Q: What does r2SCAN give for MoSi$_{2}$ (I4/mmm) (remark: not checked against measurements)?
A: The bulk Sharvin conductance per unit area in the [010] direction at 300 K is 0.108 ×10¹⁵ S/m².

Q: What does r2SCAN give for TaAs (I4$_{1}$md) (remark: not checked against measurements)?
A: The bulk Sharvin conductance per unit area in the [010] direction at 300 K is 0.0408 ×10¹⁵ S/m².